Calculated properties

A neutral N vacancy in MgCrN2 [R-3m] was studied in r²SCAN, where its vacancy-induced change in total magnetic moment equals 3 Bohr magnetons.
TlAgMgCdSe4 [P-42c, no. 112] was studied in HSE06, where its calculated band-gap energy equals 0.8 eV.
Ti9GeS16 [P-3m1, no. 164] was studied in r²SCAN, where its density ρ equals 3.49 g/cm^3, its E_compound − E_competing phases equals 65 meV/atom, its energy of cohesion equals 5.02 eV/atom and its D(EF) equals 0.50 per eV per atom.
Within r2SCAN+rVV10, BaSe2 [C2/c, no. 15] is found to have a ΔEf of -1.6 eV/atom.
Within r2SCAN+rVV10, RbCuZnTe2 [I-4m2] is found to have a net spin moment of 0.0 μB per atom.
AgZn6AlTe2S6 [Cm, no. 8] was studied in r²SCAN, where its density ρ equals 4.59 g/cm^3, its E_compound − E_competing phases equals 82 meV/atom and its energy of cohesion equals 3.12 eV/atom.
Within the study of doping limits (r2SCAN, against HSE06's band edges), RbSm2CuS4 [Cmcm, no. 63] is found to have a depth of the n-type pinning level below the bottom of the conduction band of -0.01 eV and a lowest Fermi level attainable by p-type doping, referenced to the VBM of -0.22 eV.
Within a fit to the RPA's screening (on r2SCAN's bands), MoTeSe [P-3m1, no. 164] is found to have a screening parameter of 1.32 Å⁻¹.
double perovskite La2MgGeO6 was studied in HSE06, where its net spin moment equals 0.0 μB per atom.
An interstitial Cu atom in thortveitite (Sc2Si2O7) was studied in r2SCAN, against HSE06's band edges, where its donor level below the CBM equals 1.28 eV, its defect acceptor level above the valence band edge equals 5.10 eV and its distance of the deepest charge transition level from the closer band edge equals 1.59 eV.
Pt2Zn [P2/m, no. 10] was studied in r²SCAN, where its modulus of rigidity equals 67 GPa and its elastic modulus (E) equals 183 GPa.
In8Al4SbAs11 [Pm, no. 6] was studied in r2SCAN+rVV10, where its calculated band-gap energy equals 0.8 eV.